DFT results

At the r2SCAN+rVV10 level, Eu3InP3 (Pnma) shows a resistivity times mean free path along worst axis of 386 ×10⁻¹⁶ Ω m² and a spin polarisation of current of 47 %. According to DFT (r2SCAN), Sr2PdSi (Amm2) has a resistivity times mean free path along worst axis of 91.7 ×10⁻¹⁶ Ω m². At the DFT (r2SCAN) level, Zr5Sb4 (P63/mcm) shows a resistivity times mean free path along worst axis of 26.3 ×10⁻¹⁶ Ω m². According to DFT (r2SCAN), Sr3AuGa3Ge2 (P-62m) has a resistivity times mean free path along worst axis of 45.4 ×10⁻¹⁶ Ω m². According to DFT (r2SCAN), V3C (Pmmn) has a resistivity times mean free path along worst axis of 21.5 ×10⁻¹⁶ Ω m². At the r2SCAN+rVV10 level, V3Te4Se2 (C2/m) shows a resistivity times mean free path along worst axis of 111 ×10⁻¹⁶ Ω m² and a spin polarisation of current of -26 %. According to DFT (r2SCAN), AgIn4F12 (I4/mmm) has a resistivity times mean free path along worst axis of 55.2 ×10⁻¹⁶ Ω m². According to DFT (r2SCAN), RhPtZnGa (Pmmm) has a resistivity times mean free path along worst axis of 23.8 ×10⁻¹⁶ Ω m². At the DFT (r2SCAN) level, YPdAs2 (I4/mmm) shows a resistivity times mean free path along worst axis of 27.8 ×10⁻¹⁶ Ω m². At the DFT (r2SCAN) level, Y2Ga4Al3 (Cmce) shows a resistivity times mean free path along worst axis of 28.0 ×10⁻¹⁶ Ω m². At the DFT (r2SCAN) level, Fe2NiPd9 (P4/mmm) shows a resistivity times mean free path along worst axis of 13.6 ×10⁻¹⁶ Ω m² and a spin polarisation of current of 58 %. According to DFT (r2SCAN), Th3B2C3 (P2/m) has a resistivity times mean free path along worst axis of 50.6 ×10⁻¹⁶ Ω m². According to r2SCAN+rVV10, SnIr2Te6 (C2/m) has a resistivity times mean free path along worst axis of 50.5 ×10⁻¹⁶ Ω m². According to DFT (r2SCAN), Sr2Au3 (Immm) has a resistivity times mean free path along worst axis of 23.7 ×10⁻¹⁶ Ω m². At the DFT (r2SCAN) level, La3AuAl3 (C2/m) shows a resistivity times mean free path along worst axis of 43.3 ×10⁻¹⁶ Ω m². At the DFT (r2SCAN) level, YPd2Ga (R-3m) shows a resistivity times mean free path along worst axis of 17.0 ×10⁻¹⁶ Ω m².